First-principles data

Within rev-vdW-DF2, an ordered monolayer of the aminosilane C10H12F5NSi (O-H* + R-SiMe2(NMe2) → O-SiMe2R* + HNMe2, R = pentafluorophenyl) on hydroxyl-terminated α-Al2O3(0001) (bridging OH, 15.3 nm⁻²) (surface density 2.04 molecules per nm², 2 in each cell) is found to have a mean number of bonds to the surface of 1 per molecule and a mean bond length from the molecule's Si to the surface's O of 1.65 Å.